formula; space group; system; functional; remark; result; measured
YSc2Al2N5; Cm; -; DFT (r2SCAN); -; electron band mass 0.35 m_0; -
ZrWGe (zirconium tungsten germanide); P-62m; -; rev-vdW-DF2; doubtful: it includes the strain energy of another functional's geometry; heat of formation -0.37 eV/atom; -
Ru3Rh intermetallic; Pmm2; -; hybrid DFT (HSE06); -; calculated bandgap energy 0.00 eV; -
ordered Sn0.25Ge1.75C; P3m1; -; r²SCAN+rVV10; -; electronic density of states near the Fermi level (within about 0.4 eV) 0.137 states/eV per atom; -
monoclinic HfO2; -; [001] axis strained uniaxially by +2%; DFT (PBEsol); without LO-TO splitting; highest optical phonon frequency at Γ 769 cm⁻¹; unstrained HfO2 (monoclinic, P21/c): highest zone-centre phonon 774 cm⁻¹ (highest Raman-active mode, Raman spectroscopy)
Mo2VSi6 (molybdenum vanadium silicide); C222; -; DFT (r2SCAN); -; "electron-phonon interaction constant lambda 0.221; mean free path of electrons at 300 K 8.148 nm"; -
Rh2CuAl intermetallic; Fm-3m; -; revTPSS; -; heat of formation -0.53 eV/atom; -
YSeO3F; P21/m; -; DFT (r2SCAN); -; average volume per atom 16.7 Å³/atom; -